- TaWMo$_{2}$Si$_{8}$ (space group Cmm2), (010) face, 7.9 Å thick: revPBE E$_{vac}$ − E$_{F}$ 4.25 eV